Computed values

According to r2SCAN, Au4CuSi in P-1 has a resistivity–mean free path product along the worst axis of 23.2 ×10⁻¹⁶ Ω m².

According to r2SCAN+U, Ir2NiO6 in P42/mnm has a resistivity–mean free path product along the worst axis of 79.2 ×10⁻¹⁶ Ω m² and a degree of transport spin polarisation of -5 %.

At the r2SCAN level, Zr4NS in I41md shows a resistivity–mean free path product along the worst axis of 25.0 ×10⁻¹⁶ Ω m².

At the r2SCAN level, Sc8Si3Te4S in R-3m shows a resistivity–mean free path product along the worst axis of 38.4 ×10⁻¹⁶ Ω m².

At the r2SCAN level, Au4Ag3Pd4 in Immm shows a resistivity–mean free path product along the worst axis of 16.8 ×10⁻¹⁶ Ω m².

At the r2SCAN level, Cu2YbSi2 in I4/mmm shows a resistivity–mean free path product along the worst axis of 13.9 ×10⁻¹⁶ Ω m².

At the r2SCAN level, MnIr4 in I4/m shows a resistivity–mean free path product along the worst axis of 12.6 ×10⁻¹⁶ Ω m².

At the r2SCAN level, Sn3IrLa4 in Pmm2 shows a resistivity–mean free path product along the worst axis of 34.7 ×10⁻¹⁶ Ω m².

At the r2SCAN level, ZnNi2Y7 in P4/mbm shows a resistivity–mean free path product along the worst axis of 32.3 ×10⁻¹⁶ Ω m² and a degree of transport spin polarisation of -19 %.

According to r2SCAN, Mg4IrGa in I4/mcm has a resistivity–mean free path product along the worst axis of 15.4 ×10⁻¹⁶ Ω m².

According to r2SCAN, ordered Ta2.5Nb0.5Ru2 in C2/m has a resistivity–mean free path product along the worst axis of 22.2 ×10⁻¹⁶ Ω m².

At the r2SCAN level, Fe7Zr3B2 in R-3m shows a resistivity–mean free path product along the worst axis of 28.7 ×10⁻¹⁶ Ω m².

According to r2SCAN, Zr4RhZn in P4/mmm has a resistivity–mean free path product along the worst axis of 23.4 ×10⁻¹⁶ Ω m².

According to r2SCAN, ZnPt2Mg2Si in Ibam has a resistivity–mean free path product along the worst axis of 23.8 ×10⁻¹⁶ Ω m².

According to r2SCAN, AlZn2Ni5 in I4/mmm has a resistivity–mean free path product along the worst axis of 14.4 ×10⁻¹⁶ Ω m².

At the r2SCAN level, Pd5Hf4Ca in P4/mmm shows a resistivity–mean free path product along the worst axis of 16.2 ×10⁻¹⁶ Ω m².

According to r2SCAN, Y8CN3S4 in R-3m has a resistivity–mean free path product along the worst axis of 24.4 ×10⁻¹⁶ Ω m².

According to r2SCAN, Zn4Pd2Sr3 in C2/m has a resistivity–mean free path product along the worst axis of 24.3 ×10⁻¹⁶ Ω m².

At the r2SCAN level, Au3PtCa4 in Pmm2 shows a resistivity–mean free path product along the worst axis of 27.8 ×10⁻¹⁶ Ω m².

At the r2SCAN+U level, Cu2Ba2SbO6 in C2/m shows a resistivity–mean free path product along the worst axis of 796 ×10⁻¹⁶ Ω m² and a degree of transport spin polarisation of -100 %.

At the r2SCAN level, Al5Ni2Zr in I4/mmm shows a resistivity–mean free path product along the worst axis of 33.3 ×10⁻¹⁶ Ω m².

At the r2SCAN+rVV10 level, La4PSe3 in I4/mmm shows a resistivity–mean free path product along the worst axis of 21.1 ×10⁻¹⁶ Ω m².

According to r2SCAN, Sc2RhGe in P21/m has a resistivity–mean free path product along the worst axis of 52.0 ×10⁻¹⁶ Ω m².

At the r2SCAN level, PdRhCa2P2 in Pmc21 shows a resistivity–mean free path product along the worst axis of 32.7 ×10⁻¹⁶ Ω m².

According to r2SCAN, ZnAg3Ba3 in C2/m has a resistivity–mean free path product along the worst axis of 43.7 ×10⁻¹⁶ Ω m².

At the r2SCAN level, Ga12Ir6Ba in R-3m shows a resistivity–mean free path product along the worst axis of 29.7 ×10⁻¹⁶ Ω m².

According to r2SCAN, PdRh2La4 in I-42d has a resistivity–mean free path product along the worst axis of 99.1 ×10⁻¹⁶ Ω m².

According to r2SCAN, Al3Cr4 in I4/mmm has a resistivity–mean free path product along the worst axis of 80.5 ×10⁻¹⁶ Ω m².

According to r2SCAN, CoY2B6 in Pbam has a resistivity–mean free path product along the worst axis of 143 ×10⁻¹⁶ Ω m².

According to r2SCAN, In3PtY3Si2 in P-62m has a resistivity–mean free path product along the worst axis of 25.1 ×10⁻¹⁶ Ω m².

According to r2SCAN+rVV10, AlMnAg2Te4 in I-4 has a resistivity–mean free path product along the worst axis of 48.9 ×10⁻¹⁶ Ω m² and a degree of transport spin polarisation of 100 %.

According to r2SCAN, Zn3Cu2Ni4 in C2/m has a resistivity–mean free path product along the worst axis of 9.96 ×10⁻¹⁶ Ω m².